DFT results

| Crystal | Space group | Theory | Net moment [μB per atom] |
|---|---|---|---|
| ZrNi2Ir | Pmmn, No. 59 | r2SCAN | 0.15 |
| Nb2(PO4)3 | Pbcn, No. 60 | r2SCAN | 0.06 |
| double perovskite LiLa2MoO6 | - | r2SCAN+U | 0.10 |
| La7C3I10 | P-1, No. 2 | r2SCAN+rVV10 | 0.02 |